Compound	Symmetry	Case	Method	Result	observed
Li2BaY2Sc2Te6	R-3m, No. 166	-	hybrid DFT (HSE06)	density 5.43 g/cm³; energy above competing phases 76 meV/atom	-
chalcopyrite silver aluminum selenide	-	-	DFT (r2SCAN)	density 4.94 g/cm³; energy above competing phases -49 meV/atom; cohesive energy 3.62 eV/atom	density = 5.07 g/cm³ (chalcopyrite, X-ray)
HfTiTa4O8N4	P21, No. 4	(311) surface	DFT (r2SCAN)	surface energy 1.5 J/m2	-
Al2SiSe	I-42d, No. 122	-	hybrid DFT (HSE06)	formation energy -0.4 eV/atom	-
Na2NiTiO4	C2/c, No. 15	(20-1) surface	r2SCAN+U	surface energy 0.8 J/m2	-
BaMn2VO4(AsO4)	R3	-	r2SCAN+U	formation energy -2.3 eV/atom	-
Hf2NbAl	Cmcm, No. 63	(111) surface	DFT (r2SCAN)	surface energy 2.2 J/m2	-
FeOCl-type titanium nitride bromide	-	-	rev-vdW-DF2	magnetic moment 0.0 μB/atom	-
FeSbAs	Pmn21, No. 31	-	DFT (r2SCAN)	density 7.58 g/cm³; states at Fermi level 0.26 per eV per atom	-
Sr2Sn	Pnma, No. 62	temperature: 600, bands: hse06, carriers: electrons, doping: 19	AMSET without the carriers' screening of phonons (r2SCAN's bands fitted to HSE06's, with spin-orbit coupling)	Seebeck coefficient with 10¹⁹ electrons per cm³ at 600 K by AMSET -269 μV/K; peak power factor with electrons at 600 K by AMSET 13.3 μW/(cm K²); peak power factor with electrons at 600 K by AMSET along the best axis 16.4 μW/(cm K²); ratio of the best axis's peak power factor with electrons at 600 K by AMSET to the worst axis's at that doping 2.0; peak figure of merit with electrons at 600 K for an assumed lattice 0.45	-
CoNiSi4	P4/mmm	-	DFT (PBEsol)	rise of the highest Raman-active line for 1% of linear compression 22.9 cm⁻¹	-
NbVO5	Cm, No. 8	-	DD-r2SCANH with spin-orbit coupling	excess of the least direct gap over the band gap by DD-r2SCANH 0.31 eV	-